Calculated properties

SrZrPd2 (P4/mmm) | HSE | heat of formation: -0.7 eV atom⁻¹
Hf2NbTe2 (I4/mmm) | r²SCAN+D3(BJ) | DOS within ~0.2 eV of EF: 0.444 states/eV per atom
ordered Sr2Ir2Al0.5Ga0.5Si (I4mm) | r²SCAN | computed energy gap: 0.0 eV
InGaAl2Sb3As (Cm) | GGA-PBEsol | DOS within ~0.4 eV of EF: 0.461 states/eV per atom | maximum zone-centre vibrational frequency of the computational cell: 239.4 cm-1